Calculated properties

BaSrOsRhO6 (R3) was studied in r²SCAN, where its net moment equals 0.30 μB per atom.

Within r²SCAN+rVV10, Zr substituting for Ga (2-fold site) in FeGa3 (P42/mnm) (1 in 24) (remark: doubtful) is found to have a net spin moment of the cell of 1 μB and a largest spin moment on one atom of 0.749 μB.

Within r²SCAN, AuRb$_{2}$Cl (R$\bar{3}$m) is found to have a computed smallest direct gap of 3.350 eV.

A neutral missing S atom (next to 4 Mg) in ordered Mg$_{0.5}$Cd$_{0.5}$S (R3m) (32-site supercell) was studied in DD-PBE0, where its computed widest gap near the Fermi level equals 2.053 eV and its computed gap between filled and empty levels equals 2.053 eV.

N at the O position (site 1 of 2) in VCa$_{5}$O$_{6}$ (C2/m) (1 in every 24 substituted) was studied in HSE (remark: not the ground state), where its substitution energy equals 4.01 eV.

Ru at the Fe position (site 3 of 3) in Ni$_{4}$PdFe$_{3}$ (Pmma) (1 in every 12 substituted) was studied in r²SCAN, where its density of states within about 0.4 eV of the Fermi level equals 0.668 states/eV per atom, its spin polarisation near the Fermi level equals -55.08 %, its net spin moment of the cell equals 47.09 μB and its largest spin moment on one atom equals 3.191 μB.

Within r²SCAN, a neutral missing Si atom in Nb$_{2}$ScSi$_{2}$ (P4/mbm) (30-atom host supercell, chemical potentials taken from the elemental phases) is found to have a defect formation energy of 3.77 eV.

Within HSE, Cl substituting for O (site 1 of 2) in paramontroseite VO2 (Pnma) (1 in 16) is found to have a density of states within about 0.4 eV of the Fermi level of 0.023 states/eV per atom, a spin polarisation near the Fermi level of 99.86 %, a net spin moment of the cell of 9 μB and a largest spin moment on one atom of 1.515 μB.

Within r²SCAN, AgNiSc$_{2}$ (P4/mmm) is found to have a density of states within about 0.4 eV of the Fermi level of 0.717 states/eV per atom.

Within HSE, Cu$_{3}$BiY$_{2}$O$_{6}$ (C2/m) is found to have a density of 5.871 g/cm³, a mean distance to the nearest neighbour of 1.948 Å, a lattice constant a of 6.182 Å, a lattice constant b of 10.71 Å, a lattice constant c of 6.114 Å and a β of the conventional cell of 109.7 °.

Within GGA-PBEsol, S at the N position (next to 2 Ru) in RuLa$_{2}$N$_{3}$ (Immm) (1 in every 15 substituted) is found to have a substitution energy of 0.53 eV.

A neutral Cu antisite on the Si site (4-fold site) in ZnCu$_{4}$Ca$_{2}$Si$_{3}$ (P$\bar{4}$m2) (30-site supercell) was studied in r²SCAN, where its mean outward shift of the defect site's first shell of neighbours equals 0.063 Å and its largest shift of a host atom equals 0.081 Å.

Within LDA+U, Ru at the vanadium position in aluminium vanadate (F$\bar{4}$3m) (1 in every 4 substituted) is found to have a computed widest gap near the Fermi level of 1.796 eV and a computed gap between filled and empty levels of 0.080 eV.

Within N12-SX, a neutral O vacancy (next to 2 Ge and 1 Si) in GeSiO4 (I41md) (48-atom cell) is found to have a computed widest gap near the Fermi level of 4.564 eV and a computed gap between filled and empty levels of 4.564 eV.

Within r²SCAN, Mg substituting for Zn (10-fold site) in LaNi4Zn8 (C2/m) (1 in 16) is found to have a density of states within about 0.4 eV of the Fermi level of 0.538 states/eV per atom.

Within r²SCAN+D3(BJ), Sn$_{4}$HfS$_{9}$Se (Cm) is found to have a volume of 23.3 Å³ per atom.

The (0001) surface of AlPd$_{2}$Sc$_{4}$ (R$\bar{3}$m) (14.7 Å thick layer) was studied in MS-B86bl, where its density of states within about 0.2 eV of the Fermi level equals 0.647 states/eV per atom.

Within HSEsol, the (0 0 1) surface of InAuTe$_{2}$ (I$\bar{4}$2m) (20.7 Å thick layer) (remark: doubtful: the cell may not be fully relaxed) is found to have an ionization potential of 6.05 eV.

Within vdW-DF, Cu$_{12}$IrNi (P$\bar{1}$) (remark: doubtful: it includes the strain energy of another functional's geometry) is found to have an energy of mixing from NiCu6 and IrCu6 in the C2/m structure of -2.902 meV/atom.

A neutral missing Zn atom in Ga$_{2}$Zn$_{3}$Sr (P6/mmm) (36-site supercell) was studied in r²SCAN, where its density of states within about 0.4 eV of the Fermi level equals 0.312 states/eV per atom.

Within MACE-MPA-0 (machine-learned potential), Pb at the Ag position (site 3 of 4) in Ag$_{2}$Pt$_{3}$ (P1) (1 in every 12 substituted) is found to have a substitution energy of -0.13 eV.

Within HSE12+SOC, the (1 1 0) surface of AlZnY$_{2}$ (P4/mmm) (5.0 Å thick layer) (remark: doubtful: it includes the strain energy of another functional's geometry) is found to have a surface energy of 1.23 J/m².

Within r²SCAN+D3(BJ), Sn at the S position in 2H-tantalum(IV) sulfide (P6$_{3}$/mmc) (doped with 2.78% tin) is found to have a lattice constant a of 3.316 Å, a lattice constant c of 12.06 Å, a mean distance from the doped site to its 3 nearest neighbours of 2.637 Å and a change in volume per atom of -0.430 %.

A neutral missing Nb atom in AlIrFeNb (F$\bar{4}$3m) (32-atom host supercell, chemical potentials taken from the elemental phases) was studied in DFT-LDA, where its defect formation energy equals 1.99 eV.

Au$_{2}$SrSiSe$_{4}$ (I222) was studied in HSE, where its lattice constant a equals 6.569 Å, its lattice constant b equals 7.730 Å, its lattice constant c equals 8.648 Å, its density equals 6.243 g/cm³, its mean distance to the nearest neighbour equals 2.441 Å and its shortest distance between two atoms equals 2.299 Å.

Within r²SCAN+rVV10, Si substituting for As in K2CaMgAs2 (P-4m2) (1 in 8) is found to have a computed widest gap near the Fermi level of 0.589 eV and a computed gap between filled and empty levels of 0.589 eV.

VWMo2Si8 (Cmm2) was studied in PET-OMat-S (machine-learned potential), where its volume equals 13.4 Å³ per atom.

Within EAM (force field), Co4PtNi2 (Cm) is found to have a volume of 11.7 Å³ per atom.

A neutral Ru antisite on the Mn site in AlFeRuMn (R3m) (32-site supercell) was studied in PBEsol+DMFT, where its largest lasting moment of a d shell in the paramagnet equals 2.597 μB and its largest instantaneous moment of a d shell equals 2.986 μB.

Within SevenNet-l3i5 (machine-learned potential), Co3Cu4Ni (Pm) is found to have a bulk modulus of 198 GPa.

The (010) surface of Ru3Co2Cu (Amm2) (3.9 Å film) was studied in GGA-PBEsol, where its work function equals 4.45 eV.

Within GGA-PBEsol, Ti at the Ta position (site 1 of 2) in 6R-tantalum diselenide (R3m) (1 in every 8 substituted) (remark: doubtful: it includes the strain energy of another functional's geometry) is found to have a substitution energy of -1.01 eV.